crystal, space group, case, method, remark, result
H₂O adsorbed on the Al/Ni-terminated NiAl(110) surface, -, -, optB88-vdW//rev-vdW-DF2, the same calculation in rev-vdW-DF2 missed its lab check on binding energies, harmonic free energy of adsorption at 10 Pa (200 °C) 0.53 eV; harmonic free energy of adsorption at 10 Pa (300 °C) 0.74 eV; harmonic free energy of adsorption at 10 Pa (400 °C) 0.95 eV
reaction Ru(cymene)(chd)(g) + 43/2 O2(g) → Ru(s) + 16 CO2(g) + 11 H2O(g), -, "chd: 1,3-cyclohexadiene, cymene: p-cymene", r2SCAN+rVV10//rev-vdW-DF2, "this method missed its lab check, putting depositions too far uphill", electronic reaction energy -87.49 eV; reaction free energy with each gas at 1 bar (200 °C) -89.82 eV; reaction free energy with each gas at 1 bar (300 °C) -90.40 eV; reaction free energy with each gas at 1 bar (400 °C) -91.00 eV
orthorhombic nickel monosilicide (NiSi), Pnma, "Heᵢ migration, on the way He takes a site of Si and pushes that atom out, at the highest saddle for diffusion along [010], He next to 4 Ni and 3 Si, host Si displaced off the lattice sites", DFT-r2SCAN, -, Bader charge of He -0.12 e; Bader volume of He 4.3 Å³
gaseous bis(ethylcyclopentadienyl)magnesium (Mg(EtCp)2), -, "C atom (bonded to 3 H and C; one of 2 alike), isolated molecule", HSE06 ΔSCF on r2SCAN+rVV10 geometries, "its lab check passed, but lacked some of these elements", "core-level C 1s binding energy (from the vacuum level, calibrated to one measured line) 290.28 eV; core-level C 1s binding-energy shift (relative to C bonded to 4 H in gaseous CH4) -0.56 eV"
amorphous InGaZnO4 (cooled at 270 K/ps), -, "O atom (bonded to 2 Ga and 1 Zn at 1.83 to 2.00 Å), defect-free, quenched sample 1", r2SCAN with semicore states, "such values missed their lab check; a learned potential made the glass; the sign means little, as η is near 1", quadrupole coupling C_Q of ¹⁷O -5.66 MHz
the gas-phase protolysis Ru(CH3)Cp(CO)2 + HCl → RuCpCl(CO)2 + CH4, -, -, r2SCAN-D4//ωB97X-D3(BJ), the same calculation in ωB97M-V missed its lab check on transition metals' reaction enthalpies, reaction enthalpy at 298 K -96.0 kJ/mol
2H-WS₂ (space group P63/mmc) with Ta replacing 2% of the W atoms (3.7×10²⁰ cm⁻³), -, "neutral dopants periodically arranged in the layered bulk, cell fixed to the undoped r2SCAN+rVV10 one, spin-orbit interaction omitted", TASK on r2SCAN+rVV10 geometries, not checked against measurements, "band velocity relative to the undoped band's (corrected for the array's band folding, at the Fermi surface) 0.99; spectral weight kept by the unfolded band (at the Fermi surface) 86 %; share of the band on Ta (at the Fermi surface) 4.0 %; share of the band on the replaced atom before doping (at the Fermi surface) 1.3 %"
"freestanding Hf₀.₅Zr₀.₅O₂ membrane with (110) faces and 8 cation layers, derived from the polar oIII polymorph (Pca2_1)", -, "polar axis: c, ordering: alternate Hf and Zr planes, adsorbates: none", one-shot HSE06 on r2SCAN+rVV10 orbitals and geometries, this method missed its lab check; the k-mesh can miss a band edge, "ionisation energy (from the bulk band edge, mean of both faces) 6.91 eV"
CHF₃ on α-quartz SiO₂(0001) with 9.7 geminal silanols per nm², -, "coverage 0.70 × 10¹⁴ cm⁻², molecular state", RPBE-D3//r2SCAN+rVV10, the same calculation in r2SCAN+rVV10 missed its lab check, adsorption energy (negative if bound) -0.16 eV
isolated Ge⁰–Cs⁰ atom pair, -, lowest-energy electronic state found, scalar-relativistic r2SCAN, -, energy of the next electron configuration found above the lowest (0.7 Å apart) 0.64 eV; energy of the next electron configuration found above the lowest (0.8 Å apart) 0.26 eV; energy of the next electron configuration found above the lowest (0.9 Å apart) 0.90 eV; energy of the next electron configuration found above the lowest (2.2 Å apart) 0.68 eV; energy of the next electron configuration found above the lowest (2.4 Å apart) 0.01 eV; energy of the next electron configuration found above the lowest (2.6 Å apart) 0.53 eV
H₂ on CsCl-type RuSi(110) terminated by both Ru and Si, -, -, optB88-vdW//rev-vdW-DF2, the same calculation in rev-vdW-DF2 missed its lab check on binding energies, harmonic free energy of adsorption at 10 Pa (200 °C) 0.72 eV; harmonic free energy of adsorption at 10 Pa (300 °C) 0.92 eV; harmonic free energy of adsorption at 10 Pa (400 °C) 1.12 eV
cubic silicon carbide (SiC), F4̄3m, "undissociated screw dislocation, 1/2⟨110⟩ dislocation, line along ⟨110⟩, most stable core structure found, dipole array with a core–core distance of 15 Å", dielectric-dependent r2SCAN hybrid on r2SCAN geometries, the same calculation in HSE06 missed its lab check, highest filled level above the bulk valence band (with a bulk gap of 2.6 eV) 0.45 eV; lowest empty level above the bulk valence band (with a bulk gap of 2.6 eV) 2.69 eV
O-vacancy defect near the interface of an amorphous HfO₂ film on amorphous In₂O₃, -, "2.4 Å into the amorphous In2O3 from interface 1, total charge 0, reaction: the O vacancy + H2 → 2 H on its cations", RPBE, one path at one site in one model; a route with other bond changes is lower; may include a change elsewhere in the stack; not checked against measurements, reverse barrier 1.22 eV
amorphous Al₂O₃ bearing 7.2 OH groups per square nanometer, -, "Cl atom (in Cl2P; bonded to P; one of 2 alike) of reacted PCl3 (split into Cl2P (on O) and HCl (with H from the slab, with no bond to the surface)), areal coverage of 0.90 per square nanometer", r2SCAN+rVV10, "one small patch, and a learned potential made the glass; the surface is metastable, as it has a lower form; other products may be lower", bond length Cl-P 2.13 Å; height above the adsorbate-free surface's top heavy atom 0.5 Å
clean (001) face of TiSi₂ in the C54 structure, -, "C atom (bonded to 2 H, O and C) of intact adsorbed EtOH, areal coverage of 0.64 per square nanometer", r2SCAN ΔSCF on r2SCAN+rVV10 geometries, "not checked against measurements; the thin slab distorts; the surface is metastable, as it has a lower form", "core-level C 1s binding-energy shift (relative to C bonded to 2 H, O and C in gaseous EtOH, after adding the adsorbate-free surface's work function) -1.06 eV; initial-state part of the C 1s shift (relative to C bonded to 2 H, O and C in gaseous EtOH, after adding the adsorbate-free surface's work function) 1.29 eV; final-state (screening) part of the C 1s shift (relative to C bonded to 2 H, O and C in gaseous EtOH, after adding the adsorbate-free surface's work function) -2.35 eV"
displacement of 3 H₂O from [Cu(H₂O)₆]²⁺(aq) by C₄H₄O₆²⁻(aq) to form [Cu(C₄H₄O₆)(H₂O)₃](aq), -, "ligand, in any protonation state: L-tartrate", r2SCAN-D4/SMD//B3LYP-D4 with 12 explicit outer waters, the same calculation in ωB97M-V/SMD missed its lab check; the method's mean absolute error on like measurements is 1.9 log units, log10 of the binding constant at 25 °C 11.5